First-principles data

Ag2CdBr2I2 (space group P1)
functional: optB88-vdW
hole effective mass m_h* harmonically averaged over directions: 0.644 m0